Computed values

Task: estimate the r²SCAN+rVV10 result for an isolated slab with 6 metal-atom layers built from bulk antipolar Pbca ZrO2 in the (100) orientation (both surfaces with 1 × (2 F in place of one O) per 27 Å² cell each, indexed to a 10.1 Å × 5.3 Å × 5.1 Å cell) (remark: not checked against measurements).
Answer: mean cation Bader charge in cation layer 1 (counted from the surface, mean of both faces) 2.68 e, mean cation Bader charge in cation layer 2 (counted from the surface, mean of both faces) 2.67 e and mean cation Bader charge in cation layer 3 (counted from the surface, mean of both faces) 2.68 e